Simulation summary

[r²SCAN+rVV10 shifted to the HSE06 gap] KFr2SbBr6 [No. 225]: onset of direct absorption at 10 per μm = 3.78 eV, direct absorption at 589 nm = 0.00 per μm, efficiency of an ideal solar cell 0.5 μm thick by direct absorption = 0.9 %
[r²SCAN shifted to the HSE06 gap] rock-salt BaO [Fm-3m]: onset of direct absorption at 10 per μm = 5.07 eV, direct absorption at 589 nm = 0.00 per μm, efficiency of an ideal solar cell 0.5 μm thick by direct absorption = 1.0 %
[r²SCAN shifted to the HSE06 gap] lanthanum stannate pyrochlore: onset of direct absorption at 10 per μm = 5.53 eV, direct absorption at 589 nm = 0.00 per μm, efficiency of an ideal solar cell 0.5 μm thick by direct absorption = 0.0 %
[r²SCAN shifted to the HSE06 gap] NaCaCrH6 [F-43m]: onset of direct absorption at 10 per μm = 5.21 eV, direct absorption at 589 nm = 0.00 per μm, efficiency of an ideal solar cell 0.5 μm thick by direct absorption = 0.0 %